Computed values

Compound  Case  Method  Remark  Ti 2p3/2 core-level shift excluding final-state screening, relative to the same line of the substrate [eV]
clean anatase TiO₂(101) surface  surface Ti atom (bonded to 5 O, and to F of the adsorbate; 0.6 Å below the adsorbate-free surface's top heavy atom) beside reacted SiF4 (split into F3Si (on O and Ti) and F (on Ti)), adsorbed at an areal density of 0.86/nm²  r2SCAN ΔSCF on r2SCAN+rVV10 geometries  its lab check passed, but had no case like this; other products may be lower; less sure for a transition metal in a compound  0.21